Simulation summary

r2SCAN+D3(BJ) run on Bi3SbSe3Te3 (Cm), free-standing 2D crystal, 1 layer (remark: doubtful) finished: orientationally averaged effective hole mass (harmonic average) = 0.369 m₀
GLLB-SC run on WSSe (P-3m1) finished: orientationally averaged effective hole mass (harmonic average) = 0.768 m₀
SCAN run on hafnium germanate (Cmmm) finished: orientationally averaged effective hole mass (harmonic average) = 1.724 m₀
r2SCAN+D3(BJ) run on Sn2SeS3 (P-3m1), free-standing 2D crystal, 3 layers (remark: doubtful) finished: orientationally averaged effective hole mass (harmonic average) = 0.502 m₀
GGA-PBE run on WMoO6 (Pm), sheet, 1 layer finished: orientationally averaged effective hole mass (harmonic average) = 1.197 m₀
r2SCAN meta-GGA run on LuGaO3 (R3c) finished: orientationally averaged effective hole mass (harmonic average) = 4.302 m₀, Hill-averaged shear modulus G_H = 75.41 GPa, Hill-averaged Young's modulus = 195.8 GPa, elastic constant C11 = 329.9 GPa, elastic constant C12 = 170.3 GPa, elastic constant C13 = 91.86 GPa
PBE+D3(BJ) run on BiSbSe2Te (R-3m), free-standing 2D crystal, 1 layer finished: orientationally averaged effective hole mass (harmonic average) = 0.521 m₀
GGA-PBEsol run on Sc2AsPO8 (I-4m2) finished: orientationally averaged effective hole mass (harmonic average) = 2.999 m₀, formation energy referenced to the I41/amd phases of ScPO4 and ScAsO4 = 5.508 meV per atom
GGA-PBE run on CsPbBrCl2 (P4/mmm) finished: orientationally averaged effective hole mass (harmonic average) = 0.200 m₀, maximum zone-centre phonon frequency ω_max of the modelled cell = 98.75 cm^-1
GGA-PBEsol run on Ca2ZrTiO6 (I4/m) (remark: doubtful) finished: orientationally averaged effective hole mass (harmonic average) = 0.722 m₀
GGA-PBE run on BaSrHf2O6 (I-42m) (remark: doubtful) finished: orientationally averaged effective hole mass (harmonic average) = 2.198 m₀
DFT-LDA run on AgBiOCl2 (Cmcm) (remark: doubtful: differences from other cells or methods may come from unequal k-meshes, smearings or other settings) finished: orientationally averaged effective hole mass (harmonic average) = 1.404 m₀
AM05+U run on BaSrMnSnO6 (P3m1) finished: orientationally averaged effective hole mass (harmonic average) = 2.053 m₀, largest on-site spin moment = 3.139 Bohr magnetons
GGA-PBE run on LaY3Al4O12 (Im-3m) finished: orientationally averaged effective hole mass (harmonic average) = 0.810 m₀, maximum zone-centre phonon frequency ω_max of the modelled cell = 779.8 cm^-1
optB88-vdW run on ZrNI (R-3m) finished: orientationally averaged effective hole mass (harmonic average) = 0.706 m₀
PBE+D3(BJ) run on CsRbO6Cl2 (R3m) (remark: doubtful) finished: orientationally averaged effective hole mass (harmonic average) = 5.577 m₀
mBJ run on α-quartz SiO2 (P3221) (remark: doubtful) finished: orientationally averaged effective hole mass (harmonic average) = 4.044 m₀
PW91 run on TlGaTeSe (Ima2) (remark: doubtful: the gap is so narrow that the bands may be inverted) finished: orientationally averaged effective hole mass (harmonic average) = 0.372 m₀
GGA-PBEsol run on Ge2SnN4 (I-42d) (remark: doubtful) finished: orientationally averaged effective hole mass (harmonic average) = 2.008 m₀
r2SCAN meta-GGA run on Sr2CaMgF8 (I4/mmm) finished: orientationally averaged effective hole mass (harmonic average) = 2.279 m₀, maximum zone-centre phonon frequency ω_max of the modelled cell = 403.1 cm^-1
r2SCAN+D3(BJ) run on MgSn5O6 (Pmm2) (remark: doubtful: the gap is so narrow that the bands may be inverted) finished: orientationally averaged effective hole mass (harmonic average) = 0.781 m₀
GLLB-SC run on MgCdCl4 (C2/m) (remark: doubtful) finished: orientationally averaged effective hole mass (harmonic average) = 1.630 m₀
PBE+U run on BaSrTiSnO6 (F-43m) (remark: doubtful) finished: orientationally averaged effective hole mass (harmonic average) = 1.112 m₀
PBEsol+D3(BJ) run on CdIn2Se2S2 (C2) finished: orientationally averaged effective hole mass (harmonic average) = 0.328 m₀